{"compound": "monoclinic sodium hexafluoroscandate", "method": "hybrid DFT (HSE06)", "calculated direct gap E_g,dir [eV]": 9.173}